A surface Hf atom (bonded to 6 O, and to N of the adsorbate; 1.7 Å below the adsorbate-free surface's top heavy atom) beside intact adsorbed NH on hydroxylated monoclinic HfO₂(-111) surface (2.3 terminal OH/nm², 2.3 bridging OH/nm²) (surface concentration Γ = 0.76 nm⁻²) was studied in PBEsol ΔSCF on r2SCAN+rVV10 geometries (remark: its lab check passed, but had no case like this; its calibration, in a metal, may not carry over; less sure for a transition metal in a compound), where its BE(Hf 4f7/2) relative to E_vac of the surface prior to adsorption (single-line experimental calibration) equals 20.88 eV.